LDA predicts that Zn4InPbSi2As8 [Amm2] has a density of states within about 0.4 eV of the Fermi level of 0.311 states/eV per atom.
HSE12s+SOC predicts that the lanthanum copper oxide La₂Cu₂O₅ [Pbam] has a density of states within about 0.4 eV of the Fermi level of 0.186 states/eV per atom.
HSEsol gives CoAu3In2 [Cm] a density of states within about 0.4 eV of the Fermi level of 0.279 states/eV per atom, a spin polarisation near the Fermi level of -3.66 % and a largest spin moment on one atom of 2.012 μB.
HSE06 predicts that Sr2Mg2ZnGa3Si4 [Cm] has a density of states within about 0.4 eV of the Fermi level of 0.186 states/eV per atom.
r2SCAN gives L21 MnFe₂Si a density of states within about 0.4 eV of the Fermi level of 0.732 states/eV per atom, a spin polarisation near the Fermi level of 93.87 % and a largest spin moment on one atom of 2.880 μB.
LDA gives Mn3Co2Ni7 [Pmmm] (at 12 GPa) a density of states within about 0.4 eV of the Fermi level of 1.307 states/eV per atom, a spin polarisation near the Fermi level of 28.11 % and a largest spin moment on one atom of 2.394 μB.
BEEF-vdW gives the Ir-Co-Ag-Al compound IrCo₂AgAl₄ [C2] a density of states within about 0.4 eV of the Fermi level of 0.480 states/eV per atom.
BLYP predicts that As₂Ir₂O₇ [Fd3̄m] has a density of states within about 0.4 eV of the Fermi level of 0.335 states/eV per atom.
HSE06 gives HfZrTiNi₄As₃P [Pm] (remark: doubtful: the average over energy may be far from the value at the Fermi level itself, and can even change the other way) a density of states within about 0.4 eV of the Fermi level of 0.196 states/eV per atom.
PBEsol predicts that the Sc-Ru-Cu-Au compound Sc₆Ru₄CuAu [I4/mmm] has a density of states within about 0.4 eV of the Fermi level of 0.492 states/eV per atom.
PBEsol predicts that the tantalum iron phosphide Ta₄FeP [P4/mcc] has a density of states within about 0.4 eV of the Fermi level of 0.838 states/eV per atom.
optB86b-vdW gives the Ta-W-Mo compound Ta₆W₅Mo [Immm] a density of states within about 0.4 eV of the Fermi level of 0.756 states/eV per atom.